Computed values

When Ga-site Mg near the a-HfO2/a-InGaZnO4 interface (at a depth of 3.1 Å in amorphous InGaZnO4 from interface 1) is calculated with HISS (remark: one site in one model; a metastable level in HSE06; involves a charge at which the stack's own anions bond to each other; the same calculation in HSE06 missed its lab check), the +1/0 trap level above the valence band edge of amorphous InGaZnO4 is 2.37 eV.

When a defect pair of a vacant Ge site and the H interstitial (Va_{Ge}–H_{i}) in α-quartz GeO2 (P3_121) (charge -3, atom: Ge with 5 O at 1.78 to 1.92 Å and 1 Ge at 2.69 Å, 1.9 Å from the defect) is calculated with PBEsol ΔSCF on r2SCAN geometries (remark: such values missed their lab check; an unsure alignment), the change in germanium 2p binding energy from its perfect-crystal value is -2.03 eV.

We ran rev-vdW-DF2//r2SCAN+rVV10 on the reaction F(g) → F(surface) on initially clean W(100) after adsorption of 20.0 F atoms per nm² (0.80 nm² surface cell) (remark: r2SCAN+rVV10 missed its lab check; a rebuilt layer, which a real surface needn't reach; r2SCAN+rVV10's magnetism here may be an artefact) and found that its average reaction energy from zero to this coverage is -5.00 eV.

When a Zn atom (bonded to 4 O; 2.83 Å from the defect) at interstitial H (charge -1; as a hydroxyl; nearest metals Ga at 2.4 Å, Zn at 2.6 Å, Zn at 2.7 Å, Zn at 2.8 Å and Zn at 2.8 Å) in amorphous Ga-Zn oxide (Ga:Zn = 1:5) is calculated with r2SCAN (remark: such values missed their lab check; a learned potential made the glass; metals trap two of the electrons, and in HSE06 such forms are almost never as stable as charge +1; includes a lasting rearrangement of the glass), the C_Q(⁶⁷Zn) is 25.7 MHz and the ηQ is 0.40.

When bond scission in adsorbed SiH2CH3 yielding SiHCH3* + H* on the Si/Ti-terminated (131) plane of the C54 polymorph of TiSi2 (Miller indices for a < b < c) is calculated with harmonic transition-state theory on r2SCAN+rVV10//rev-vdW-DF2 (remark: the same calculation in rev-vdW-DF2 missed its lab check on barriers), the log10(k1/s⁻¹), forward step, T = 200 °C is 10.0, the log10(k1/s⁻¹), forward step, T = 300 °C is 10.6, the log10(k1/s⁻¹), forward step, T = 400 °C is 11.1 and the log10 of the reverse rate constant in s⁻¹ at 300 °C, per site at unit coverages is 9.6.

When Se at the O position (Se_{O}) in monoclinic HfO2 (charge -1, spin 1/2, on the O site with 3 Hf at a mean 2.08 Å, about C1 symmetry, nucleus: Hf with 7 O at 2.05 to 2.27 Å, 3.09 Å from the atom with the most spin) is calculated with PBEsol on HSE06 geometries, the integrated spin magnetization in the atom's Voronoi volume is 0.151 electrons.

When thermal ALD of NiSi on Ni/Si-terminated NiSi(111) from Ni(iPr-dad)2, then SiH2I2 (doses: 10 Pa for 2 s then 100 Pa for 10 s, with 5 s purges, iPr-dad: 1,4-diisopropyl-1,4-diazabutadiene) is calculated with a mean-field microkinetic model on optB88-vdW//rev-vdW-DF2 (worse than guessing on published processes) (remark: this model missed its lab check; growth from the precursor alone may be false; the model has no sink for the precursor's carbon, so any that stays limits growth; some by-products' volatility is assumed; no growth of NiSi, with solid C favoured; that may be false, as this functional puts deposition too far uphill), the net Ni atom uptake per ALD cycle at 200 °C is 0.0071 atoms/nm² and the net Si atom uptake per ALD cycle at 200 °C is 0.0073 atoms/nm².

We ran ωB97X-D3(BJ) on Ir(Me-amd)(CO)2 + CH3 → Ir(CH3NC(CH3)NCH2)(CO)2 + CH4 in the gas phase (Me-amd: N,N'-dimethylacetamidinate) and found that its entropy of the doublet transition state relative to the separated reactants at 298 K and 1 bar is -133.5 J/(mol K) and its ΔE_ZPE (doublet TS minus separated reactants) is -2.2 kJ mol⁻¹.

We ran PBEsol on r2SCAN geometries on diffusion of interstitial Ir in Ta (Im-3m) (remark: the same calculation in r2SCAN missed its lab check) and found that its height of the highest saddle point above the substitutional configuration of the diffusing atom is 4.91 eV.

We ran LAK ΔSCF on r2SCAN geometries on an O atom (of a hydroxyl; neighbours Zn at 1.99 Å (which has 5 O), In at 2.25 Å (6 O), In at 2.33 Å (5 O); H at 0.988 Å; 0.99 Å from the defect) at interstitial H (charge +1; as a hydroxyl; nearest metals Zn at 2.5 Å, In at 2.8 Å, In at 2.9 Å, In at 2.9 Å and In at 3.0 Å) in amorphous In-Ga-Zn oxide (In:Ga:Zn = 10:1:1) (remark: a learned potential made the glass; without the cell's charged background, about 0.2 eV higher per unit of positive charge) and found that its O 1s core-level shift (CLS) from the mean O binding energy in the pristine film is 1.56 eV.

We ran PBEsol on amorphous Ti54Si36C10 (a-Ti54Si36C10) (melt-and-quench method) (remark: some light atoms bonded to each other; a learned potential made the glass) and found that its min. C–C NN distance is 1.45 Å, its shortest C–Si distance is 1.83 Å, its shortest C–Ti distance is 1.99 Å, its min. Si–Si NN distance is 2.29 Å, its shortest Si–Ti distance is 2.33 Å and its min. Ti–Ti NN distance is 2.45 Å.

We ran HSE06 on r2SCAN geometries on diamond (Fd-3m) with B_C defects at a concentration of 5.5×10²¹ cm⁻³ (site fraction 3.12%) (non-SOC calculation, ordered array of neutral impurities, host at its undoped r2SCAN lattice constants) (remark: this method missed its lab check) and found that its theoretical Eg(doped) − Eg(undoped), taken between host-like band edges is -0.310 eV.

We ran PBEsol on HSE06 geometries on a Si dangling bond (backed by three N) with Sb in place of the Si (charge +1; spin moment 1 μB; 6.7 Å into the amorphous Si3N4 from the interface; nearest its centre are Sb at 0.0 Å, N at 2.0 Å and N at 2.0 Å) in a stack of SiO2 on Si3N4 (remark: atoms' shifts narrowly missed their lab check; one small model of the interface) and found that its defect-induced initial-state Si 2p CLS of a single atom at 3.1 Å from the centre of the defect is 0.40 eV, its defect-induced initial-state Si 2p CLS of a single atom at 3.2 Å from the centre of the defect is 0.47 eV, its defect-induced initial-state Si 2p CLS of a single atom at 3.3 Å from the centre of the defect is 0.39 eV, its defect-induced initial-state Si 2p CLS of a single atom at 3.4 Å from the centre of the defect is 0.39 eV, its defect-induced initial-state N 1s CLS of a single atom at 3.4 Å from the centre of the defect is 0.41 eV and its change in Si 2p binding energy on introducing the defect (initial-state model, single atom, lower in value of 2 kinds of site 3.5 Å from the defect centre) is 0.47 eV.

When the oxygen vacancy complexed with nitrogen in the vicinity of the interface of amorphous Al2O3 with bixbyite-type In2O3(001) (located in bixbyite-type In2O3 at a distance of 7.3 Å from interface 1) is calculated with HISS (remark: one site in one model; the defect moves or rebonds away from this site; an unsure charge correction; not checked against measurements), the N binding energy Eb (vs. free atom, EF at the bixbyite In2O3 VBM, positive = bound) is 6.37 eV and the energy released on binding a free N atom with the Fermi level in the middle of the band gap of bixbyite In2O3 is 1.85 eV.

We ran r2SCAN with HSE06 band edges on the Au interstitial (Au_{i}) in BN (F-43m) (remark: a lower state may be missing; not converged with the cell's size; the guest may have taken a host atom's site; such peaks were too low in GaN) and found that its vertical emission energy for radiative hole capture by the -1 state is 2.50 eV.

When a Zn atom (neighbours O at 1.92, 1.93, 1.99 and 2.11 Å; nearest metal Zn at 2.91 Å; 2.34 Å from the defect) at interstitial H (charge +1; as a hydroxyl; nearest metals Zn at 2.3 Å, Ga at 2.6 Å, Ga at 2.7 Å, In at 2.9 Å and Zn at 2.9 Å) in amorphous In-Ga-Zn-O (In:Ga:Zn = 1:1:4) is calculated with HSE06 ΔSCF on r2SCAN geometries (remark: not checked against measurements; a learned potential made the glass; without the cell's charged background, about 0.2 eV higher per unit of positive charge), the Zn 2p core-level shift (CLS) from the mean Zn binding energy in the pristine film is -0.02 eV.

We ran DD-PBE0 on interstitial H in non-crystalline In-W oxide of metal ratio In:W = 14:1 (site mean) (remark: a learned potential made the glass; not checked against measurements) and found that its smallest single-jump barrier for the proton to move to another O, charge +1 is 0.60 eV.

When the oxidative attack of aqueous H2O2, together with HCl, on the Ge–Si bond of the SiGe model cluster GeH3-SiH3 (3 extra explicit H2O, preassociated etchant at 1 mol/L, concerted oxidation) is calculated with PBE0-D3(BJ)/SMD//B3LYP-D4 (remark: this method missed its lab check; the change with temperature is unreliable; another saddle is lower in this method; ωB97M-V's barriers for Ge and SiGe are far above those from measured etch rates), the log10 of the reaction rate per bond in 1/s from the Eyring equation at 80 °C with the preassociated etchant complex at 1 M is -7.8.

When an ordered monolayer of the thiol C12H26S (R-SH → RS* + H*, R = dodecyl, H* on a surface anion) on pristine (1-102) face of the α polymorph of Al2O3 (molecules packed at 2.74 per nm², 2 to a cell) is calculated with optB88-vdW on rev-vdW-DF2 geometries (remark: this kind of calculation missed its lab check; such changes were mostly too negative), the coating-induced work function change Δφ from the vacuum level shift under flat-band conditions is 0.17 eV.

We ran r2SCAN (VASP) on interstitial Cu at the triple Shockley stacking fault (5,3) on (0001) in SiC (P63mc) (4H polytype, Zhdanov numbers counted towards the Si face, charge +1) (remark: not checked against measurements; uncertain by about 0.01 eV from the potential step across the fault) and found that its segregation energy at the lowest site near the fault centre, negative if bound, from the lower-energy side of the polar fault is 0.047 eV.

When the vapor-phase ligand metathesis of Ti(CH3)3Cl with Al(CH3)3 giving Ti(CH3)4 and Al(CH3)2Cl is calculated with r2SCAN-D4//ωB97X-D3(BJ) (remark: not checked against measurements), the H(products) − H(reactants) at 298 K is 32.2 kJ mol⁻¹.

We ran r2SCAN on an O atom (bonded to 1 In and 3 Zn; 3.84 Å from the defect) at an O vacancy (charge +2; the missing O was bonded to 1 In and 3 Zn; nearest metals Zn at 2.3 Å, In at 2.4 Å, Zn at 2.8 Å, Zn at 2.9 Å and Zn at 3.0 Å) in a-InZnO (In:Zn = 1:2) (remark: such values missed their lab check; a learned potential made the glass; the sign means little, as η is near 1) and found that its ¹⁷O quadrupolar coupling constant C_Q is 1.30 MHz and its ηQ is 0.96.

We ran r2SCAN+rVV10 on the etch step (*N)3SiF + CF4(g) → (*N)2SiF2 + *N(CF3) (CF4 breaking the Si-N back bond) on F/NH-terminated a-Si3N4 (4.3 F/nm², 4.3 NH/nm²) (cleavage of the 1.73 Å bond of the Si initially coordinated by F at 1.58 Å and N at 1.73, 1.77 and 1.80 Å, cell area 1.16 nm²) (remark: one patch of a glass that a learned potential made; one site of one small amorphous model; the surface is metastable, as it has a lower form) and found that its ZPE(adsorbed reactant state) − ZPE(separated reactants) is 0.01 eV.

When interstitial F in bixbyite In2O3 (Ia-3) (net spin 2 μB at charge +1 and 1 μB at charge 0) is calculated with HSE06 (remark: the same atoms are lower as another defect; from an extrapolated curve; such barriers missed their lab check, and real ones can be far lower), the classical barrier for electron capture at charge state +1 (configuration-coordinate diagram) is 0.36 eV and the nonradiative electron capture barrier in the Marcus approximation, charge state +1 before capture is 0.75 eV.